Calculated properties

When tetragonal In2Pt2CdAl (P-4m2) (on the lattice of MgCdPt2In2) is calculated with GGA-PBEsol (remark: without LO-TO splitting), the maximum zone-center phonon frequency (no LO-TO splitting) is 220 cm⁻¹.
When CaZrIr2 (P4/mmm) (-4.5% biaxial strain in the (001) plane) is calculated with r²SCAN, the lattice parameter a is 3.095 Å, the lattice parameter c is 7.479 Å, the density ρ is 11.96 g/cc, the average nearest-neighbor distance is 2.812 Å, the minimum first-shell distance around Ca is 3.025 Å and the longest Ca–X distance (X = first-shell neighbor) is 3.739 Å.
When orthorhombic Ru4Sr2SiGe3 (Amm2) is calculated with r²SCAN, the DOS within ~0.4 eV of E_F is 0.424 states/eV per atom, the highest phonon frequency at q = 0 for the cell used in the calculation is 400.1 cm⁻¹ and the mixing energy relative to SrRu2Ge2 and SrRu2Si2 in the I4/mmm structure is -3.895 meV/atom.
When Ti2NbN3 (I4/mmm) is calculated with GGA-PBEsol (remark: without LO-TO splitting), the maximum zone-center phonon frequency (no LO-TO splitting) is 615 cm⁻¹.